DFT results

Crystal & Space group & System & Functional & Result \\
\hline
Al$_{2}$GeSiO$_{7}$ & Cm & -2.25% biaxial strain in the (001) plane & GGA-PBEsol & maximum first-shell bond length around silicon 1.689 Å; lattice strain perpendicular to the (001) planes 1.794 % \\
SiGe & Pm & -3% uniaxial strain along [001] & GGA-PBEsol & maximum first-shell bond length around silicon 2.413 Å; mean lateral strain ε$_{lat}$ 0.680 % \\
ordered Zr$_{0.5}$Ti$_{0.5}$Si$_{2}$ & C2/m & +1.6% biaxial strain in the (100) plane & GGA-PBEsol & maximum first-shell bond length around silicon 2.880 Å; lattice strain perpendicular to the (100) planes -1.137 % \\
ordered Si$_{0.5}$Sn$_{0.5}$ & Pmma & -1.2% biaxial strain in the (100) plane & GGA-PBEsol & maximum first-shell bond length around silicon 2.568 Å; lattice strain perpendicular to the (100) planes 0.720 % \\
Ti$_{2}$WHfSi$_{4}$ & Pm & +1.6% uniaxial strain along [100] & GGA-PBEsol & maximum first-shell bond length around silicon 2.833 Å; mean lateral strain ε$_{lat}$ -0.443 % \\
NiZrSi$_{2}$ & Pmn2$_{1}$ & -0.8% biaxial strain in the (001) plane & GGA-PBE & maximum first-shell bond length around silicon 2.956 Å; lattice strain perpendicular to the (001) planes 0.729 % \\
SiO$_{2}$ & Ama2 & - & GGA-PBEsol & maximum first-shell bond length around silicon 1.622 Å \\
sinoite (Si$_{2}$N$_{2}$O) & - & +1% biaxial strain in the (100) plane & GGA-PBEsol & maximum first-shell bond length around silicon 1.741 Å; lattice strain perpendicular to the (100) planes -0.436 % \\
La$_{5}$Si$_{5}$I$_{3}$ & C2/m & -1% biaxial strain in the (001) plane & GGA-PBEsol & maximum first-shell bond length around silicon 2.448 Å; lattice strain perpendicular to the (001) planes 0.930 % \\
VSi & Amm2 & -0.5% uniaxial strain along [001] & GGA-PBE & maximum first-shell bond length around silicon 2.999 Å \\
ordered Ge$_{0.25}$Si$_{0.75}$ & Cm & -1.5% uniaxial strain along [100] & GGA-PBEsol & maximum first-shell bond length around silicon 2.405 Å; mean lateral strain ε$_{lat}$ 0.325 % \\
FeB-type TiSi & Pnma & -1% uniaxial strain along [001] & r²SCAN & maximum first-shell bond length around silicon 2.746 Å; mean lateral strain ε$_{lat}$ 0.224 % \\
NbV$_{2}$TiSi$_{8}$ & Pmm2 & - & r²SCAN & maximum first-shell bond length around silicon 3.011 Å \\
MnP-type PtSi & - & -4.5% biaxial strain in the (001) plane & GGA-PBEsol & maximum first-shell bond length around silicon 2.710 Å; lattice strain perpendicular to the (001) planes 5.067 % \\
GeSi5N8 & Pm & -1.5% biaxial strain in the (001) plane & GGA-PBE & maximum first-shell bond length around silicon 1.764 Å; lattice strain perpendicular to the (001) planes 1.085 % \\
VTiSi$_{4}$ & Amm2 & +1.2% biaxial strain in the (010) plane & GGA-PBEsol & maximum first-shell bond length around silicon 3.151 Å; lattice strain perpendicular to the (010) planes -0.912 % \\
NbTiSi$_{4}$ & F222 & +1.6% uniaxial strain along [100] & GGA-PBEsol & maximum first-shell bond length around silicon 3.237 Å; mean lateral strain ε$_{lat}$ -0.224 % \\
Co4HfZrSi4 & Cmmm & - & GGA-PBEsol & maximum first-shell bond length around silicon 2.332 Å \\
ordered Ge$_{0.125}$Si$_{0.875}$ & Cmm2 & at 3 GPa & GGA-PBE & maximum first-shell bond length around silicon 2.425 Å; volumetric change -3.513 % \\
CoRuMo$_{2}$Si$_{2}$ & Pmmm & -1.2% biaxial strain in the (001) plane & GGA-PBE & maximum first-shell bond length around silicon 3.073 Å; lattice strain perpendicular to the (001) planes 1.285 % \\
SnSi2O6 & C2 & +2% uniaxial strain along [100] & DFT-LDA & maximum first-shell bond length around silicon 1.633 Å; mean lateral strain ε$_{lat}$ -0.601 % \\
ordered Ge$_{0.4}$Si$_{0.6}$ & Cm & -3% biaxial strain in the (010) plane & GGA-PBEsol & maximum first-shell bond length around silicon 2.387 Å; lattice strain perpendicular to the (010) planes 1.876 % \\
ordered TiSi$_{0.5}$Ge$_{0.5}$ & Pmmm & +0.75% biaxial strain in the (001) plane & GGA-PBEsol & maximum first-shell bond length around silicon 2.872 Å; lattice strain perpendicular to the (001) planes -0.898 % \\
NiPtSi$_{2}$ & Pmn2$_{1}$ & +1.2% uniaxial strain along [100] & GGA-PBEsol & maximum first-shell bond length around silicon 2.752 Å; mean lateral strain ε$_{lat}$ -0.451 % \\
ordered Ge$_{0.375}$Si$_{0.625}$ & Pmm2 & +1% biaxial strain in the (001) plane & GGA-PBEsol & maximum first-shell bond length around silicon 2.415 Å; lattice strain perpendicular to the (001) planes -0.804 % \\
VMo3Ge4Si4 & Imm2 & -1.2% biaxial strain in the (001) plane & GGA-PBE & maximum first-shell bond length around silicon 2.804 Å; lattice strain perpendicular to the (001) planes 0.574 % \\
SnGeSi$_{5}$C$_{5}$ & Cm & +1% biaxial strain in the (001) plane & r²SCAN & maximum first-shell bond length around silicon 1.946 Å; lattice strain perpendicular to the (001) planes -0.469 % \\
TiGeSi & C2/c & -0.8% biaxial strain in the (001) plane & GGA-PBEsol & maximum first-shell bond length around silicon 2.804 Å; lattice strain perpendicular to the (001) planes 0.244 % \\
Ti$_{3}$WSi$_{4}$ & Pmm2 & -1% uniaxial strain along [001] & r²SCAN & maximum first-shell bond length around silicon 3.025 Å; mean lateral strain ε$_{lat}$ 0.348 % \\
ordered Hf$_{0.125}$Ti$_{0.875}$Si & Pmmm & -1.6% uniaxial strain along [010] & GGA-PBEsol & maximum first-shell bond length around silicon 2.912 Å; mean lateral strain ε$_{lat}$ 0.650 % \\
ZnSiO$_{3}$ & Ibam & - & GGA-PBEsol & maximum first-shell bond length around silicon 1.631 Å \\
GeSiN2O & P21 & -3% biaxial strain in the (100) plane & GGA-PBE & maximum first-shell bond length around silicon 1.737 Å; lattice strain perpendicular to the (100) planes 1.550 % \\